HSE06 run on Rb2ZnAsH in P21/m finished: volume per atom = 29.1 Å3/atom
mTASK run on Li2ScRhO4 in P2/m, Co substituting for Li (site 2 of 2), 1 in 8 finished: total magnetic moment per cell = 2 Bohr magnetons, largest on-site spin moment = 2.355 Bohr magnetons